DFT results

PBE0-D3(BJ)//ωB97X-D3(BJ) predicts that the gas-phase dissociative ionization e⁻ + InH2(OEt) → InH2 + OEt⁺ (rearranged) + 2 e⁻ (remark: not checked against measurements) has a thermochemical threshold Eth(0 K) of 9.51 eV.

B2GP-PLYP-D3(BJ)//ωB97X-D3(BJ) gives the dissociation of CBrI into CBr and I in the gas phase (remark: not checked against measurements) a BDE at 0 K of 1.99 eV.